{"compound": "LuI2Br", "space_group": "C2/m", "method": "HSE", "calculated least direct gap [eV]": 3.91}
{"compound": "Ir2NbGa", "space_group": "I4/mmm", "method": "r²SCAN", "resistivity at 300 K [μΩ cm]": 31.8}
{"compound": "CuAlSn2P4", "space_group": "I-4", "method": "r²SCAN+rVV10", "electron effective mass [m_e]": 0.36}
{"compound": "tin(IV) sulfide (SnS2)", "space_group": "P-3c1", "method": "r²SCAN+rVV10", "formation energy [eV/atom]": -0.51, "experiment": "SnS2 (P-3m1): formation enthalpy -167 kJ/mol, or -0.577 eV/atom (298 K)"}
{"compound": "CaSiH", "space_group": "R-3m", "method": "r²SCAN", "logarithmic mean energy of the phonons that couple in r2SCAN [meV]": 47.2, "product of λ and the phonons' mean square energy in r2SCAN [meV²]": 1281}
{"compound": "Cs2LiTl2Cl5", "space_group": "I-4m2", "method": "r²SCAN+rVV10", "density [g/cm³]": 5.01, "energy above competing phases [meV/atom]": 24, "cohesive energy [eV/atom]": 3.27}
{"compound": "potassium cadmium fluoride (KCdF3)", "space_group": "R-3c", "method": "vdW-DF3-opt2", "magnetic moment [μB/atom]": 0.00}
{"compound": "ZrTc", "space_group": "Pm-3m", "method": "phonons alone in PBEsol, at 300 K", "mean free path of electrons at 300 K [nm]": 9.2}
{"compound": "Sr2MnSi2O7", "space_group": "P-421m", "method": "r²SCAN, Reuss's bound at 300 K", "Reuss bulk modulus at 300 K by r2SCAN [GPa]": 87.4}
{"compound": "Tl2Ni3IrTe6", "space_group": "P-3m1", "method": "r²SCAN+rVV10", "density [g/cm³]": 8.94, "energy above competing phases [meV/atom]": 24, "cohesive energy [eV/atom]": 3.76, "states at Fermi level [per eV per atom]": 0.25}
{"compound": "YCu2Ge2", "space_group": "I4/mmm", "method": "GGA-PBEsol", "resistivity at 300 K of a square wire 8 nm wide [μΩ cm]": 30.9}
{"compound": "MnRh2H", "space_group": "I-4m2", "method": "r²SCAN", "formation energy [eV/atom]": -0.18}